## tetradymite-type Bi2Te2Se [R-3m], Te vacancy, in the growth that favours it most
r2SCAN+rVV10 with HSE06 band edges results
remark: further charges may be stable
defect formation energy at the valence band maximum (q = +2): 0.23 eV
defect formation energy at the valence band maximum (q = +1): 0.91 eV
defect formation energy at the valence band maximum (q = 0): 1.29 eV

## Mg2AsN3 [Cmc2_1], native N interstitial, in equilibrium with the phases into which the crystal would decompose
r2SCAN with HSE06 band edges results
remark: further charges may be stable
defect formation energy at the valence band maximum (q = +3): 2.53 eV
defect formation energy at the valence band maximum (q = +2): 2.81 eV
defect formation energy at the valence band maximum (q = +1): 3.18 eV
defect formation energy at the valence band maximum (q = 0): 4.21 eV
defect formation energy at the valence band maximum (q = -1): 6.54 eV
defect formation energy at the valence band maximum (q = -3): 15.54 eV

## Mg3ZnO4 [Pm-3m], Al on Zn's site, in the growth that favours it most
r2SCAN with HSE06 band edges results
defect formation energy at the valence band maximum (q = +1): -2.34 eV
defect formation energy at the valence band maximum (q = 0): 1.83 eV

## Li2HPO3·H2O [P2_1/c], native Li interstitial, in equilibrium with the phases into which the crystal would decompose
r2SCAN+rVV10 with HSE06 band edges results
remark: further charges may be stable
defect formation energy at the valence band maximum (q = +1): -2.48 eV

## KSc2F7 [Cmmm], Ba on K's site, in the growth that favours it most
r2SCAN with HSE06 band edges results
remark: further charges may be stable; Its formation energy is below zero at every Fermi level, so either the crystal takes up this defect in bulk, or a competing phase that would limit it isn't listed
defect formation energy at the valence band maximum (q = +1): -7.17 eV
defect formation energy at the valence band maximum (q = 0): -0.46 eV

## Na6MgS4 [P6_3mc], vanadium substitutional on Mg, in the growth that favours it most
r2SCAN with HSE06 band edges results
defect formation energy at the valence band maximum (q = +3): -2.57 eV
defect formation energy at the valence band maximum (q = +2): -2.46 eV
defect formation energy at the valence band maximum (q = +1): -1.65 eV
defect formation energy at the valence band maximum (q = 0): 1.04 eV
defect formation energy at the valence band maximum (q = -1): 5.15 eV

## Rb2CuTaSe4 [Fddd], Ta vacancy, in the growth that favours it most
r2SCAN+rVV10 with HSE06 band edges results
remark: further charges may be stable
defect formation energy at the valence band maximum (q = +3): 1.42 eV
defect formation energy at the valence band maximum (q = +2): 0.73 eV
defect formation energy at the valence band maximum (q = +1): 0.58 eV
defect formation energy at the valence band maximum (q = 0): 1.62 eV
defect formation energy at the valence band maximum (q = -1): 3.23 eV
defect formation energy at the valence band maximum (q = -2): 5.91 eV

## YOF [P2_1/c], Tm substitutional on Y, in the growth that favours it most
r2SCAN with HSE06 band edges results
remark: further charges may be stable
defect formation energy at the valence band maximum (q = 0): 0.12 eV

## Ba3SrSb2O9 [P-1], K on Ba's site, site 2i at 0.36 0.68 0.6, in the growth that favours it most
r2SCAN with HSE06 band edges results
remark: further charges may be stable
defect formation energy at the valence band maximum (q = +1): 1.23 eV
defect formation energy at the valence band maximum (q = 0): 1.15 eV
defect formation energy at the valence band maximum (q = -1): 2.35 eV

## Pb2Te3 [C2/c], missing Te atom, site 8f at 0.17 0.4 0.43, in the growth that favours it most
r2SCAN+rVV10 with HSE06 band edges results
remark: further charges may be stable
defect formation energy at the valence band maximum (q = 0): 0.55 eV
defect formation energy at the valence band maximum (q = -2): 2.12 eV

## skutterudite IrP3 [Im-3], N on P's site, in the growth that favours it most
r2SCAN with HSE06 band edges results
defect formation energy at the valence band maximum (q = 0): 3.04 eV
defect formation energy at the valence band maximum (q = -1): 3.13 eV
defect formation energy at the valence band maximum (q = -2): 3.63 eV

## SrLaInO4 [Pca2_1], missing La atom, in the growth that favours it most
r2SCAN with HSE06 band edges results
defect formation energy at the valence band maximum (q = +3): 3.43 eV
defect formation energy at the valence band maximum (q = +1): 3.63 eV
defect formation energy at the valence band maximum (q = 0): 4.46 eV
defect formation energy at the valence band maximum (q = -2): 6.19 eV
defect formation energy at the valence band maximum (q = -3): 7.50 eV

## KIO4 [I41/a], F on O's site, in equilibrium with the phases into which the crystal would decompose
r2SCAN with HSE06 band edges results
defect formation energy at the valence band maximum (q = +1): -1.53 eV
defect formation energy at the valence band maximum (q = 0): 0.85 eV
defect formation energy at the valence band maximum (q = -1): 3.52 eV

## CuInSiS4 [I-4], In on the Si site, in the growth that favours it most
r2SCAN with HSE06 band edges results
remark: further charges may be stable
defect formation energy at the valence band maximum (q = 0): 1.33 eV
defect formation energy at the valence band maximum (q = -1): 1.96 eV

## brannerite-type MgV2O6 [C2/m], O vacancy, site 4i at 0.35 0 0.89, in the growth that favours it most
r2SCAN with HSE06 band edges results
remark: further charges may be stable
defect formation energy at the valence band maximum (q = +2): -3.73 eV
defect formation energy at the valence band maximum (q = +1): -1.29 eV

## ZnInGaO4 [R3m], Na substitutional on In, in the growth that favours it most
r2SCAN with HSE06 band edges results
remark: further charges may be stable
defect formation energy at the valence band maximum (q = 0): 4.60 eV
defect formation energy at the valence band maximum (q = -1): 4.91 eV
defect formation energy at the valence band maximum (q = -2): 6.01 eV